Calculated properties

KGdSiSe4 (No. 4) / r2SCAN+rVV10 / magnetic moment 0.00 μB/atom